Computed values

When ordered Ta1.5Nb1.5PN2 in P1 is calculated with PET-OMat-S (machine-learned potential), the Voigt–Reuss–Hill shear modulus is 125.5 GPa, the VRH-averaged elastic modulus E is 321.6 GPa, the maximum phonon frequency at Γ (simulation cell) is 511.6 1/cm, the excess enthalpy over a mechanical mixture of C2 TaNbP2 and C2 TaNbN2 is 294.9 meV/atom, the Poisson's ratio νH in the Hill approximation is 0.282 and the polycrystalline longitudinal elastic wave velocity vl is 6.386 km/s.
When Hf2 N8 Sn3 Zr1 in C2/m is calculated with PET-OMat-S (machine-learned potential), the Voigt–Reuss–Hill shear modulus is 94.93 GPa, the VRH-averaged elastic modulus E is 240.8 GPa, the maximum phonon frequency at Γ (simulation cell) is 713.1 1/cm, the excess enthalpy over a mechanical mixture of R-3m Hf3Sn3N8 and R-3m Zr3Sn3N8 is 0.482 meV/atom, the Poisson's ratio νH in the Hill approximation is 0.268 and the polycrystalline longitudinal elastic wave velocity vl is 6.121 km/s.
When ordered Al0.25In0.75Sb0.75As0.25 in R3m is calculated with MACE-MPA-0 (machine-learned potential), the Voigt–Reuss–Hill shear modulus is 19.13 GPa, the VRH-averaged elastic modulus E is 50.36 GPa, the maximum phonon frequency at Γ (simulation cell) is 298.5 1/cm, the excess enthalpy over a mechanical mixture of P-43m AlIn3As4 and P-43m AlIn3Sb4 is 11.82 meV/atom, the Poisson's ratio νH in the Hill approximation is 0.316 and the Vickers hardness (empirical model) is 2.889 GPa.
We ran SevenNet-0+D3(BJ) (machine-learned potential) on C1 O4 Si1 in C222_1 and found that its Voigt–Reuss–Hill shear modulus is 58.20 GPa, its VRH-averaged elastic modulus E is 128.0 GPa, its Poisson's ratio νH in the Hill approximation is 0.099, its polycrystalline longitudinal elastic wave velocity vl is 6.791 km/s, its transverse elastic wave velocity in the polycrystal is 4.530 km/s and its elastic Debye temperature θD is 680.7 K.
When C1 In1 Mn3 in Pm-3m is calculated with PET-OMat-S (machine-learned potential), the Voigt–Reuss–Hill shear modulus is 58.76 GPa, the VRH-averaged elastic modulus E is 149.9 GPa, the elastic stiffness coefficient c11 is 199.2 GPa, the elastic stiffness coefficient c12 is 67.74 GPa, the elastic stiffness coefficient c44 is 54.53 GPa and the Poisson's ratio νH in the Hill approximation is 0.276.
We ran PET-MAD-S 1.6 (machine-learned potential) on AuInSn2 in P-6m2 and found that its Voigt–Reuss–Hill shear modulus is 12.71 GPa, its VRH-averaged elastic modulus E is 35.63 GPa, its elastic stiffness coefficient c11 is 84.20 GPa, its elastic stiffness coefficient c12 is 49.70 GPa, its elastic stiffness coefficient c13 is 48.57 GPa and its elastic stiffness coefficient c33 is 78.35 GPa.
We ran PBEsol on In3PAs2 in Imm2 (remark: doubtful) and found that its Voigt–Reuss–Hill shear modulus is 26.15 GPa, its VRH-averaged elastic modulus E is 68.36 GPa, its Poisson's ratio νH in the Hill approximation is 0.307, its Vickers hardness (empirical model) is 3.949 GPa, its polycrystalline longitudinal elastic wave velocity vl is 4.197 km/s and its transverse elastic wave velocity in the polycrystal is 2.215 km/s.
When Lu1 O6 Y3 in R3 is calculated with MACE-MPA-0+D3(BJ) (machine-learned potential), the Voigt–Reuss–Hill shear modulus is 64.60 GPa, the VRH-averaged elastic modulus E is 168.6 GPa, the maximum phonon frequency at Γ (simulation cell) is 585.4 1/cm, the excess enthalpy over a mechanical mixture of R-3c Y2O3 and R-3c Lu2O3 is 0.726 meV/atom, the Poisson's ratio νH in the Hill approximation is 0.305 and the polycrystalline longitudinal elastic wave velocity vl is 6.073 km/s.
When dicalcium silicide in Fm-3m is calculated with PBE, the Voigt–Reuss–Hill shear modulus is 24.73 GPa, the VRH-averaged elastic modulus E is 60.67 GPa, the elastic stiffness coefficient c11 is 82.96 GPa, the elastic stiffness coefficient c12 is 14.05 GPa, the elastic stiffness coefficient c44 is 19.75 GPa and the Poisson's ratio νH in the Hill approximation is 0.227.
We ran GFN1-xTB (tight binding) on ordered Al0.125In0.125Ga0.75P0.25As0.75 in Cm and found that its Voigt–Reuss–Hill shear modulus is 27.98 GPa, its VRH-averaged elastic modulus E is 73.01 GPa and its maximum phonon frequency at Γ (simulation cell) is 366.6 1/cm.
When ordered Sr1.5Ca0.5HgSn in P-4m2 is calculated with PBE, the Voigt–Reuss–Hill shear modulus is 23.93 GPa, the VRH-averaged elastic modulus E is 57.42 GPa, the maximum phonon frequency at Γ (simulation cell) is 146.5 1/cm, the excess enthalpy over a mechanical mixture of Fm-3m Sr2HgSn and Fm-3m Ca2HgSn is 6.089 meV/atom, the Poisson's ratio νH in the Hill approximation is 0.200 and the polycrystalline longitudinal elastic wave velocity vl is 3.234 km/s.
We ran PET-OMat-S (machine-learned potential) on CaY2Te2Se2 in P2/m and found that its Voigt–Reuss–Hill shear modulus is 23.12 GPa, its VRH-averaged elastic modulus E is 57.15 GPa, its maximum phonon frequency at Γ (simulation cell) is 209.7 1/cm, its excess enthalpy over a mechanical mixture of P2/m CaY2Te4 and P2/m CaY2Se4 is 5.215 meV/atom, its Poisson's ratio νH in the Hill approximation is 0.236 and its polycrystalline longitudinal elastic wave velocity vl is 3.785 km/s.